Calculated properties

With HSE06, we obtain for a N antisite on the B site paired with a H interstitial (N_B–H_i) in h-BN (at the measured lattice, charge 0, spin 1/2, about Cs symmetry, nucleus: B with 3 N at 1.43 to 1.44 Å, 2.44 Å from the atom with the most spin, mean of 2 alike) (remark: in a test radical the isotropic part was over 25% off the all-electron value) a ¹¹B Fermi contact term A_iso of 12.3 MHz and a ¹¹B anisotropic hyperfine constant b (A∥ = a + 2b) of 2.72 MHz.